DFT results

We ran GGA-PBEsol on tantalum monoxide (TaO) in Fm-3m (remark: without LO-TO splitting) and found that its highest-frequency Γ mode without LO–TO splitting is 156 cm^-1.
When CuAgSn in P4/nmm is calculated with PET-OMat-S (machine-learned potential) (remark: without LO-TO splitting), the highest-frequency Γ mode without LO–TO splitting is 176 cm^-1.